We ran r²SCAN on a Ga atom (bonded to 4 O at 1.86 to 1.93 Å) in amorphous InGaZnO4 of low density (5.24 g/cm³) (defect-free, quenched sample 5) (remark: such values missed their lab check; a learned potential made the glass) and found that its quadrupole coupling C_Q of ⁷¹Ga is 22.5 MHz and its field-gradient asymmetry η is 0.69. When a Ga atom (bonded to 5 O; 3.54 Å from the defect) at an O vacancy (charge +2; the missing O was bonded to 3 Ga; nearest metals Ga at 2.1 Å, Ga at 2.4 Å, Ga at 3.0 Å, Ga at 3.2 Å and Ga at 3.5 Å) in a-Ga₂O₃ is calculated with HSE06 on r2SCAN geometries (remark: such values missed their lab check; a learned potential made the glass; the structure isn't a minimum in HSE06; includes a lasting rearrangement of the glass), the quadrupole coupling C_Q of ⁷¹Ga is -11.8 MHz. We ran LAK on r2SCAN geometries on a Ga atom (bonded to 5 O; to 4 O without the defect; 2.88 Å from the defect) at interstitial H (charge -1; as H on metal; nearest metals Ga at 1.6 Å, Ga at 2.9 Å, Ga at 3.1 Å, In at 3.2 Å and In at 3.2 Å) in In-Ga-Zn oxide (amorphous, 1:4:1 metal atomic ratio) (remark: such values missed their lab check; a learned potential made the glass; usually not the lowest form at this charge; includes a lasting rearrangement of the glass) and found that its quadrupole coupling C_Q of ⁷¹Ga is -20.5 MHz. When a Ga atom (bonded to 4 O; 3.07 Å from the defect) at interstitial H (charge -1; as a hydroxyl; nearest metals Ga at 2.5 Å, Ga at 2.6 Å, In at 2.8 Å, Ga at 3.1 Å and Ga at 3.1 Å) in In-Ga-Zn oxide (amorphous, 2:1:1 metal atomic ratio) is calculated with LAK on r2SCAN geometries (remark: such values missed their lab check; a learned potential made the glass; it may ionize in a larger cell; metals trap two of the electrons, and in HSE06 such forms are almost never as stable as charge +1; includes a lasting rearrangement of the glass), the quadrupole coupling C_Q of ⁷¹Ga is 6.5 MHz. We ran LAK on r2SCAN geometries on a Ga atom (bonded to 4 O at 1.82 to 1.91 Å) in amorphous Ga-Zn oxide (Ga:Zn = 5:1) (defect-free, quenched sample 2) (remark: such values missed their lab check; a learned potential made the glass) and found that its quadrupole coupling C_Q of ⁷¹Ga is -18.3 MHz. We ran LAK on r2SCAN geometries on a Ga atom (bonded to 5 O at 1.87 to 1.99 Å) in amorphous ternary oxide containing indium and gallium in a mole ratio of 1 to 1 (undefected host, quenched structure no. 3) (remark: such values missed their lab check; a learned potential made the glass) and found that its quadrupole coupling C_Q of ⁷¹Ga is 11.0 MHz. When a Ga atom (bonded to 5 O; 2.67 Å from the defect) at interstitial H (charge +1; as a hydroxyl; nearest metals In at 2.5 Å, Zn at 2.5 Å, Zn at 2.5 Å, Ga at 2.7 Å and Ga at 3.0 Å) in In-Ga-Zn oxide (amorphous, 3:1:2 metal atomic ratio) is calculated with LAK on r2SCAN geometries (remark: such values missed their lab check; a learned potential made the glass), the quadrupole coupling C_Q of ⁷¹Ga is 23.7 MHz. We ran HSE06 on r2SCAN geometries on a Ga atom (bonded to 5 O at 1.84 to 1.99 Å) in In-Ga-Zn oxide (amorphous, 1:3:2 metal atomic ratio) (undefected host, quenched structure no. 3) (remark: such values missed their lab check; a learned potential made the glass; the sign means little, as η is near 1) and found that its quadrupole coupling C_Q of ⁷¹Ga is -7.2 MHz.